Computed values

Crystal, System, Method, Remark, Energy of the most energetic O recoil in the target [eV], Energy of the most energetic Si recoil in the target [eV], Energy of the most energetic H recoil in the target [eV]
amorphous SiO2 surface with a free OH density of 1.4 nm⁻², "one impact of a neutral 25 eV Kr atom, normal incidence, impact line 0.34 Å from an O atom 0.6 Å below the top and 1.46 Å from a Si atom 1.2 Å below the top, slab at 0 K", r2SCAN molecular dynamics, "the total energy wasn't well conserved; one trajectory, not a mean; a learned potential made the glass", 6.68, 1.65, 0.30